DFT results

formula & system & method & remark & energy relative to 0.75 perovskite BaTiO3 + 0.25 perovskite BaZrO3 [meV per formula unit] \\
\hline
BaTiO$_{3}$–BaZrO$_{3}$ perovskite superlattice with (001) orientation & alternating layers 3 and 1 cation planes thick, mechanically free & LDA & not checked against measurements & 45.4 \\